compound & symmetry & system & functional & avg. NN distance r$_{NN}$ [Å] & slab thickness between the outermost nuclei [Å] & smallest interatomic separation [Å] \\
\hline
Ti2Ga & P63/mmc & (10-10) surface, 7.8 Å film & DFT-PBEsol & 2.577 & 6.472 & 2.553 \\
TiVSi$_4$ & P2/c & (001) surface, 6.1 Å film & DFT-PBE & 2.451 & 5.292 & 2.405 \\
LaB$_5$C & P4mm & (110) surface, 14.7 Å film & DFT-PBE & 1.810 & 13.54 & 1.555 \\
ordered In$_{0.4}$Ga$_{0.6}$As & R3m & (11-20) surface, 8.2 Å film & DFT-PBEsol & 2.492 & 7.178 & 2.426 \\